(010) orthorhombic CoNiSi surface (Pnma), 3.6 Å film; PET-OMat-S (machine-learned potential); surface energy: 2.04 J/m2
monoclinic ScInGe₂O₇ (C2); DFT-PBE; volume: 13.2 Å³/atom
(010) monoclinic TiNbSi₄ surface (P2₁/m), 5.4 Å film; DFT-PBEsol; work function: 4.57 eV
(110) orthorhombic Co₂Cu₂Al surface (Imm2), 6.2 Å film; DFT-r2SCAN (remark: doubtful: it includes the strain energy of another functional's geometry); surface energy: 1.65 J/m2